Simulation summary

NiAs-type platinum monobismuthide, under an applied pressure of 3 GPa by PBEsol → relative volume change -2.283 %
Ni₄MgGe [P-6m2], under an applied pressure of 15 GPa by PBEsol → relative volume change -7.322 %
La₂RuAlO₆ [P4/mmm], under an applied pressure of 3 GPa by PBEsol → relative volume change -1.372 %
Ag2CuAl [P4/mmm], at 16 GPa by PBEsol → relative volume change -9.277 %
WNb₃S₇Se [P3m1], under an applied pressure of 3 GPa by PBE+D3(BJ) → relative volume change -4.995 %
Ca₂LaCP [P4mm], under an applied pressure of 6 GPa by r2SCAN → relative volume change -14.20 %
ordered Ta₀.₂₅Nb₀.₇₅N [R-3m], under an applied pressure of 2.5 GPa by r2SCAN → relative volume change -0.746 %
WTiS₂Se₂ [P3m1], under an applied pressure of 3 GPa by rev-vdW-DF2 → relative volume change -5.750 %
ordered Sc₀.₅Al₁.₅BN₃ [P3m1], under an applied pressure of 4 GPa by PBE → relative volume change -1.925 %
h-boron nitride, under an applied pressure of 3 GPa by r2SCAN+rVV10 → relative volume change -5.760 %
ordered Hf₀.₅Ti₀.₅O₂ [R-3m], under an applied pressure of 5 GPa by PBEsol → relative volume change -1.782 %
VFeNiSi [I-4m2], under an applied pressure of 12 GPa by PBE → relative volume change -5.006 %